Calculated properties

We ran PET-OMat-S (machine-learned potential) on ZnSb₂ (100) (P2₁/c) (9.8 Å slab) and found that its surface energy per unit area is 0.19 J/m^2.
When a neutral Zn-on-Bi antisite in Sc6ZnBi2 (P-62m) (27-atom cell) is calculated with DFT-HSE06, the density of states within about 0.4 eV of the Fermi energy is 0.881 states/eV per atom.
We ran DFT (LDA) on the (11-20) surface of BaNbRhO6 (P312) (5.3 Å film) and found that its net magnetic moment μ is 0.00 μB/atom.
We ran PBEsol+SOC on NiCl2 (P63mc) and found that its largest local spin magnetic moment μ_spin is 1.421 μB and its maximum magnitude of the site-projected orbital moment is 0.126 μB. When NiCl2 (CdCl2 type, R-3m) is measured, the ordered moment is 2.11 μB (for Ni).